With DFT (PBE), we obtain for Zn<sub>2</sub>CdMnO<sub>4</sub> in P3m1 an energy of formation of -1.27 eV/atom.

With AM05+U, we obtain for ZnCdSeTe in R3m (biaxial ε<sub>∥</sub> = -1.2%, (10-10) plane) a calculated band gap of 0.17 eV.

Calculations on AlInSb<sub>2</sub> in R3m with DFT (PBEsol) yield a lowest optical phonon at the zone centre (negative if imaginary) of 38.41 cm⁻¹.

Calculations on MoReSSe<sub>3</sub> in P3m1 with MACE-MPA-0 (machine-learned potential) (remark: doubtful: it includes the strain energy of another functional's geometry) yield an energy of formation of -0.42 eV/atom.

With r2SCAN+D3(BJ)-ATM, we obtain for Zn<sub>4</sub>Cd<sub>2</sub>S<sub>3</sub>Te<sub>3</sub> in Cm (biaxial ε<sub>∥</sub> = +2%, (001) plane) a mean electron mass of 0.14 m_e.

Calculations on an isolated sheet of Fe<sub>2</sub>SbPSe<sub>6</sub> (+6% in-plane biaxial strain) with DFT-LDA yield a net moment of 0.18 μB/atom.

With DFT (PBE), we obtain for SnSi<sub>3</sub> in P3m1 a volume of 24.0 Å³/atom.

With PET-OMat-S (machine-learned potential), we obtain for PdIrGeSi in Pm a lowest optical phonon at the zone centre (negative if imaginary) of 81.78 cm⁻¹.